Computed values

formula & symmetry & case & method & remark & result \\
\hline
Pd$_2$Se$_3$ & R$\bar{3}$c, no. 167 & Te substituting for Se, 1/24 substitution & HSE & - & density of states within about 0.4 eV of the Fermi level 0.426 states/eV per atom \\
MnFeCo$_2$Ni$_4$ & P$\bar{4}$m2, no. 115 & Li substituting for Mn, 1/4 substitution & PBEsol+DMFT & - & largest lasting moment of a d shell in the paramagnet 3.419 μB; largest instantaneous moment of a d shell 3.608 μB \\
Nb$_3$Au$_2$ & I4/mmm, no. 139 & Zn substituting for Au, 1/10 substitution & SOGGA & doubtful: it includes the strain energy of another functional's geometry & substitution energy 0.20 eV \\
Ta$_5$Pt & C2/m, no. 12 & - & EAM (force field) & - & volume 17.8 Å³ per atom \\
HfCuGaAl & Pmmm & In substituting for Ga, 1 in 8 & GGA-PBEsol & - & substitution energy 0.81 eV \\
Sc4OsCl4 & C2/c & (110) surface, 15.9 Å film & HSE & - & calculated smallest direct gap 1.464 eV \\
(10$\bar{1}$0) Fe$_2$Ge surface & P$\bar{6}$2m, no. 189 & 11.4 Å slab & r²SCAN & - & surface energy 1.57 J/m² \\
NaLiTe & Pnma & (010) surface, 4.6 Å film & DFT-LDA & - & ionization energy 4.47 eV \\